First-principles data

PtPd2Ga (Fmmm, no. 69) | r2SCAN meta-GGA | density of states within about 0.4 eV of the Fermi energy: 0.538 states/eV per atom